Calculated properties

With DFT (r2SCAN), we obtain for a free-standing [10-10] nanowire (d = 0.44 nm) of Pt2Al3 [P-3m1, #164] (7 atoms per unit cell, composition Al4Pt3, T = 300 K, transport along the wire axis) (remark: not checked against measurements; partly reconstructed from the ideal cut; gapped, so only thermal carriers conduct and the value is very unsure) a ballistic conductance of 0.201 G₀, a ballistic conductance per cross-sectional area of 0.102 ×10¹⁵ S/m², a ratio to the bulk's ballistic conductance per area of 0.211 and a ratio to the bulk's conductivity (at the same constant relaxation time) of 0.0930.
Calculations on a vacuum-separated Hf0.5Zr0.5O2 (101) slab containing 6 cation planes and constructed from the tetragonal structure (space group P42/nmc) (indexed on a 3.6 × 3.6 × 5.2 Å cell, Hf and Zr in alternate planes, 1×2 cell, bare, doped with 1 Si for Hf per 90 Å² cell, dopants in the outermost cation layer at the face with the lower vacuum level before doping) with one-shot HSE06 on r2SCAN+rVV10 orbitals and geometries (remark: not checked against measurements; the k-mesh can miss a band edge) yield an ionisation energy (face with the higher vacuum level before doping) of 7.60 eV, an ionisation energy (face with the lower vacuum level before doping) of 7.89 eV, an electron affinity (face with the higher vacuum level before doping) of 2.29 eV, an electron affinity (face with the lower vacuum level before doping) of 2.57 eV and a theoretical band gap (counting any surface states) of 5.3 eV.
Calculations on silver (111) surface, bare before adsorption, with 3.5 × 10¹⁴ H atoms/cm² adsorbed (0.86 nm² surface cell) with r2SCAN+rVV10 (remark: from a provisional projection) yield a mean H-Ag ICOHP (added H bonded to 3 Ag, in an fcc hollow) of -1.20 eV and a mean H-Ag bond order ICOBI (added H bonded to 3 Ag, in an fcc hollow) of 0.18.
With DLPNO-CCSD(T)/CBS//B3LYP-D4 plus ωB97M-V/SMD solvation, we obtain for NH3-assisted H2O2 oxidation of the Si–H bond in Si(SiH3)(OH)2-H in water (Si cluster model) (microsolvated by 3 additional waters, 1 M etchant with its components preassociated, oxidation via a stepwise route) (remark: this method missed its lab check; the change with temperature is unreliable) a log10 of the Eyring rate per bond in s⁻¹ (80 °C, 1 mol/L of preassociated etchant) of 1.5.
With r2SCAN ΔSCF on r2SCAN+rVV10 geometries, we obtain for a surface O atom (bonded to Al, and to Hf of the adsorbate; level with the adsorbate-free surface's top heavy atom) beside reacted Hf(NEt2)4 (turned into C16H41HfN4 (with H from the slab, on O)) on a-Al2O3 (7.2 OH/nm²) (adsorbed at a surface density of 0.45 × 10¹⁴ per cm²) (remark: its lab check passed, but had no case like this; one small patch, and a learned potential made the glass; the surface is metastable, as it has a lower form; other products may be lower) a core-level O 1s binding energy (from the vacuum level of the adsorbate-free surface, calibrated to one measured line) of 534.57 eV, a core-level O 1s binding-energy shift (relative to the substrate's own line) of -1.46 eV, an initial-state part of the O 1s shift (relative to the substrate's own line) of -1.04 eV and a final-state (screening) part of the O 1s shift (relative to the substrate's own line) of -0.42 eV.
With r2SCAN+rVV10, we obtain for WS2 [P6_3/mmc, #194] (polytype 2H, tensile axis [0001], other σij = 0) a lowest phonon frequency (over a small supercell's wavevectors without the translations, negative if imaginary, at 7.5% tensile strain) of 0.41 THz.
With DFT (PBEsol), we obtain for W (301) [Im-3m, #229] (vicinal to (100), no surface reconstruction) (remark: not checked against measurements) a surface energy of 4.1 J/m². In the lab, W (Im-3m) shows a mean surface energy of 3 J/m².
Calculations on Au on a lattice site in C [Fd-3m, #227] (charge +1, spin 1, about C3v symmetry, nucleus: C with 4 C at 1.54 to 1.57 Å, 2.95 Å from the atom with the most spin, mean of 3 alike) with DD-PBE0 on HSE06 geometries yield an isotropic ¹³C hyperfine coupling a of 6.60 MHz, an axial ¹³C hyperfine coupling b (A∥ = a + 2b) of -0.56 MHz and a net spin on the atom (in its Voronoi cell) of 0.017 electrons.
Calculations on the reaction CH2NH* → CH2* + NH* on Co/Si-terminated CoSi2(110) with harmonic transition-state theory on r2SCAN+rVV10//rev-vdW-DF2 (remark: the same calculation in rev-vdW-DF2 missed its lab check on barriers) yield a log10 of the forward rate constant in s⁻¹ (200 °C) of 5.3, a log10 of the forward rate constant in s⁻¹ (300 °C) of 6.6, a log10 of the forward rate constant in s⁻¹ (400 °C) of 7.6, a log10 of the backward rate constant in s⁻¹ (300 °C, per site at unit coverages) of -1.8 and a log10 of the reaction probability per collision from the gas (300 °C) of 0.0.
With DD-PBE0 on r2SCAN geometries, we obtain for an extra Co atom in borophosphosilicate glass with 3 B and 2 P per 14 Si (+1 charge state, Fermi level at the middle of the gap, averaged over supercells using the most stable site in each) (remark: not checked against measurements; the glass is a bond-switching model) a solution energy (against a free Co atom) of -2.71 eV.
Calculations on a pair made of substitutional F on the O site and substitutional F on the O site in alpha-quartz GeO2 (charge -1, spin 1/2, about C1 symmetry, nucleus: Ge with 2 O at 1.82 Å, 1 F at 1.83 Å and 1 Ge at 2.67 Å, with the most spin) with hybrid DFT (HSE06) (remark: this charge is never the stable one; the isotropic part lacks core polarization) yield an isotropic ⁷³Ge hyperfine coupling a of -676 MHz and an axial ⁷³Ge hyperfine coupling b (A∥ = a + 2b) of -9.63 MHz.
With r2SCAN with semicore states, we obtain for an O atom (bonded to 1 Ga and 2 Zn at 1.84 to 1.96 Å) in amorphous Ga-Zn oxide (Ga:Zn = 1:1) (defect-free, quenched sample 3) (remark: such values missed their lab check; a learned potential made the glass) a quadrupole coupling C_Q of ¹⁷O of 3.49 MHz.
With PBEsol ΔSCF on r2SCAN+rVV10 geometries, we obtain for a C atom (in C16H41HfN4; bonded to 2 H, N and C; C-N 1.47 Å, C-C 1.52 Å; one of 5 alike) of reacted Hf(NEt2)4 (turned into C16H41HfN4 (with H from the slab, on O)) on surface-hydroxylated m-HfO2(-111) (2.3 OH_t and 2.3 OH_br per nm²) (adsorbed at a surface density of 0.57 × 10¹⁴ per cm²) (remark: not checked against measurements; other products may be lower) a core-level C 1s binding-energy shift (relative to C bonded to 2 H, N and C in gaseous Hf(NEt2)4, a mean over 8 such atoms) of -0.45 eV.
With DFT (r2SCAN), we obtain for an O atom (bonded to 2 In and 1 Ga; to 1 In and 2 Ga without the defect; 3.86 Å from the defect) at interstitial H (charge -1; as a hydroxyl; nearest metals Ga at 2.6 Å, In at 2.6 Å, In at 2.6 Å, Ga at 3.1 Å and In at 3.2 Å) in amorphous In-Ga oxide (In:Ga = 1:1) (remark: such values missed their lab check; a learned potential made the glass; it may ionize in a larger cell; metals trap two of the electrons, and in HSE06 such forms are almost never as stable as charge +1; includes a lasting rearrangement of the glass) a quadrupole coupling C_Q of ¹⁷O of 5.66 MHz and a field-gradient asymmetry η of 0.26.
Calculations on a pair made of substitutional B on the Mg site and substitutional Sc on the Mg site in rock-salt MgO (charge +2, atom: B with 3 O at 1.40 to 1.41 Å and 3 Mg at 2.43 to 2.44 Å, part of the defect) with HSE06 ΔSCF on r2SCAN geometries (remark: such values missed their lab check, which had only other elements) yield a core-level B 1s binding-energy shift (relative to B on Mg's site at charge +1) of 0.25 eV.
With LAK with a full core hole on r2SCAN geometries, we obtain for an O atom (neighbours Ga at 1.77 Å (which has 3 O), Zn at 1.96 Å (4 O), In at 2.19 Å (5 O); 3.48 Å from the defect) at an O vacancy (charge +2; the missing O was bonded to 1 Ga and 2 Zn; nearest metals Zn at 2.2 Å, Ga at 2.7 Å, Zn at 2.8 Å, Zn at 3.0 Å and Ga at 3.5 Å) in InGaZnO4 quenched into the amorphous state at 3 K ps⁻¹ (1 eV broadening applied, energy calibrant: measured ZnO peak) (remark: such values missed their lab check; a learned potential made the glass; includes a lasting rearrangement of the glass) a peak energy of the O K-edge absorption (5th of 5 peaks) of 545.5 eV.